a-InGaZnO4 (6.9 OH/nm²), surface Zn atom (bonded to 4 O; 2.6 Å below the adsorbate-free surface's top heavy atom) beside intact adsorbed ZrCl4, adsorption density 0.86 nm⁻² by HSE06 ΔSCF on r2SCAN+rVV10 geometries (remark: its lab check passed, but had no case like this; one small patch, and a learned potential made the glass; the surface is metastable, as it has a lower form; its calibration, in a metal, may not carry over; a bond of the surface opens) => Zn 2p3/2 binding energy (referenced to the vacuum level of the adsorbate-free surface, calibrated to one measured line) 1025.82 eV